First-principles data

Crystal  Symmetry  Case  Method  Remark  Result
Mo<sub>7</sub>Ta  R-3m  (10-10) surface plane, 5.1 Å thick film  HSE12s  -  electronic DOS in a window of about ±0.2 eV centered on the Fermi energy 0.722 states/eV per atom
Y<sub>2</sub>Mg<sub>4</sub>Ca<sub>3</sub>  -  thin (0001)-oriented layer, ~10 Å thick, indexed on the ordered crystal's axes  r²SCAN  -  electronic DOS in a window of about ±0.2 eV centered on the Fermi energy 0.995 states/eV per atom
MoNbSe<sub>4</sub>  C2/m  free-standing 2D crystal, 2-layer slab  rVV10  -  electronic DOS in a window of about ±0.2 eV centered on the Fermi energy 0.657 states/eV per atom
HfSbTe<sub>4</sub>  C2/m  free-standing 2D crystal, 1 layer thick  HSE03  -  electronic DOS in a window of about ±0.2 eV centered on the Fermi energy 0.345 states/eV per atom
PtTi<sub>2</sub>Si<sub>2</sub>  P4/mbm  (100) surface plane, 6.2 Å thick film  WC  -  electronic DOS in a window of about ±0.2 eV centered on the Fermi energy 0.762 states/eV per atom
BiSnIn  I4mm  -  SOGGA  -  electronic DOS in a window of about ±0.2 eV centered on the Fermi energy 0.529 states/eV per atom; Fermi-surface average of v<sub>F</sub> 10.34 10⁵ m/s
ZnCuIrSr  R3m  (11-20) surface plane, 4.3 Å thick film  optB88-vdW  -  electronic DOS in a window of about ±0.2 eV centered on the Fermi energy 0.533 states/eV per atom
MoW<sub>2</sub>Ta  P4mm  (110) surface plane, 9.0 Å thick film  WC  -  electronic DOS in a window of about ±0.2 eV centered on the Fermi energy 0.696 states/eV per atom
GaAu<sub>3</sub>Mg<sub>4</sub>  P4/mmm  (110) surface plane, 11.6 Å thick film  GGA-PBEsol  -  electronic DOS in a window of about ±0.2 eV centered on the Fermi energy 0.350 states/eV per atom
BiY<sub>6</sub>Se<sub>5</sub>  C2/m  (010) surface plane, 12.3 Å thick film  HISS  -  electronic DOS in a window of about ±0.2 eV centered on the Fermi energy 0.347 states/eV per atom
Al<sub>3</sub>Au<sub>2</sub>RhZrHf<sub>2</sub>  Amm2  -  r²SCAN  -  electronic DOS in a window of about ±0.2 eV centered on the Fermi energy 0.426 states/eV per atom
Pt<sub>2</sub>BaAsSb  P2<sub>1</sub>/m  (010) surface plane, 9.3 Å thick film  GGA-PBEsol  doubtful: the cells may differ in a second way, such as a distortion that only some of them made, so their differences needn't come from the stated change  electronic DOS in a window of about ±0.2 eV centered on the Fermi energy 0.465 states/eV per atom
ZnPtHf  Cmcm  (100) surface plane, 6.5 Å thick film  vdW-DF-cx  doubtful  electronic DOS in a window of about ±0.2 eV centered on the Fermi energy 0.657 states/eV per atom
Ru<sub>3</sub>Cr  Imm2  (100) surface plane, 4.0 Å thick film  GGA-PBEsol  -  electronic DOS in a window of about ±0.2 eV centered on the Fermi energy 1.442 states/eV per atom
Pt<sub>2</sub>NbMg  P4/mmm  (110) surface plane, 6.1 Å thick film  r²SCAN  -  electronic DOS in a window of about ±0.2 eV centered on the Fermi energy 0.529 states/eV per atom
SnZnCo  Ama2  -  HSE  -  electronic DOS in a window of about ±0.2 eV centered on the Fermi energy 0.357 states/eV per atom
Al<sub>4</sub>CuRu  P4/mmm  (101) surface plane, 13.4 Å thick film  r²SCAN  doubtful: the k-mesh, or the interpolation on it, may be too coarse  electronic DOS in a window of about ±0.2 eV centered on the Fermi energy 0.462 states/eV per atom
TiMoSi  P-62m  (10-10) surface, 11.9 Å film  GGA-PBEsol  -  electronic DOS in a window of about ±0.2 eV centered on the Fermi energy 0.796 states/eV per atom
Al<sub>4</sub>ScY<sub>3</sub>  P4/mmm  (110) surface plane, 12.4 Å thick film  HSEsol  -  electronic DOS in a window of about ±0.2 eV centered on the Fermi energy 0.378 states/eV per atom
Hf2ZnIn  -  (110) film, about 8 Å thick, with Ga for the outermost In  DFT-LDA  -  electronic DOS in a window of about ±0.2 eV centered on the Fermi energy 0.867 states/eV per atom
Pt<sub>2</sub>Mo  Immm  (110) surface plane, 9.0 Å thick film  GGA-PBEsol  -  electronic DOS in a window of about ±0.2 eV centered on the Fermi energy 0.698 states/eV per atom
IrLaCa<sub>2</sub>  Pnma  (100) surface plane, 7.5 Å thick film  r²SCAN  -  electronic DOS in a window of about ±0.2 eV centered on the Fermi energy 0.949 states/eV per atom
Ru<sub>3</sub>WTi<sub>4</sub>  P4/mmm  (110) surface plane, 6.5 Å thick film  r2SCAN+rVV10  -  electronic DOS in a window of about ±0.2 eV centered on the Fermi energy 0.985 states/eV per atom
Ir<sub>2</sub>WTi<sub>3</sub>  P4/mmm  -  r²SCAN  -  electronic DOS in a window of about ±0.2 eV centered on the Fermi energy 0.614 states/eV per atom